crystal & system & functional & remark & S–T gap E$_{singlet}$ − E$_{triplet}$ (without ZPVE) [eV] \\
\hline
gaseous TaMe2⁻ & triplet, anion of: dimethyltantalum & r²SCAN-D4//ωB97X-D3(BJ) & the singlet is spin-contaminated, so the true gap is probably about twice this; a ground state's spin is unsure & -0.03 \\
gaseous ScCp & name: (cyclopentadienyl)scandium & ωB97M-V//ωB97X-D3(BJ) & the singlet is spin-contaminated, so the true gap is probably about twice this & 0.12 \\
gaseous Ir(C5Me5)(CO) & name: carbonyl(pentamethylcyclopentadienyl)iridium & B2GP-PLYP-D3(BJ)//ωB97X-D3(BJ) & the singlet is spin-contaminated, so the true gap may differ much; a ground state's spin is unsure & 0.05 \\
gaseous MoOCl(NH2) & name: amidochlorooxomolybdenum & ωB97M-V//ωB97X-D3(BJ) & the singlet is spin-contaminated, so the true gap may differ much; a ground state's spin is unsure & 0.10 \\
gaseous RhOI2⁻ & triplet, anion of: diiodooxorhodium & ωB97M-V//ωB97X-D3(BJ) & the singlet is spin-contaminated, so the true gap is probably about twice this & 0.26 \\
gaseous Ti(C5Me5)(OMe) & name: methoxo(pentamethylcyclopentadienyl)titanium & PBE0-D3(BJ)//ωB97X-D3(BJ) & the singlet is spin-contaminated, so the true gap is probably about twice this & 0.33 \\
gaseous TaCl & name: tantalum monochloride & B2GP-PLYP-D3(BJ)//ωB97X-D3(BJ) & the singlet is spin-contaminated, so the true gap is probably about twice this; a ground state's spin is unsure; spin-contaminated & 0.27 \\
gaseous MoOCl3⁻ & triplet, anion of: trichlorooxomolybdenum & ωB97M-V//ωB97X-D3(BJ) & the singlet is spin-contaminated, so the true gap is probably about twice this & 0.32 \\
gaseous TiCp(OH) & name: (cyclopentadienyl)(hydroxo)titanium & r²SCAN-D4//ωB97X-D3(BJ) & the singlet is spin-contaminated, so the true gap is probably about twice this & 0.34 \\
gaseous ZrClBr2⁻ & triplet, anion of: dibromochlorozirconium & B2GP-PLYP-D3(BJ)//ωB97X-D3(BJ) & the singlet is spin-contaminated, so the true gap may differ much; a ground state's spin is unsure & 0.02 \\
gaseous FeH(CO)3⁺ & triplet, cation of: tricarbonylhydridoiron & ωB97M-V//ωB97X-D3(BJ) & the singlet is spin-contaminated, so the true gap is probably about twice this & 0.48 \\
gaseous ReO2⁺ & triplet, cation of: rhenium dioxide & B2GP-PLYP-D3(BJ)//ωB97X-D3(BJ) & the singlet is spin-contaminated, so the true gap may differ much; a ground state's spin is unsure & 0.13 \\